| Compound | System | Theory | Remark | Average bond length for the stretching mode [Å] |
|---|---|---|---|---|
| α-cristobalite SiO2(101) with 4.9 single silanols per nm² | band of the Hf-O stretch of OH bonded to Hf and O (mixed with the skeletal bend at O bonded to Hf and O; one mode per cell) at the reacting site after the step O-HfCl3* + H2O2 → O-HfCl2(OOH)* + HCl (earlier: HfCl4 binds at O-H and loses Cl as HCl), 1.6 nm² cell | DFT-PBEsol | the product may have lower forms | 2.260 |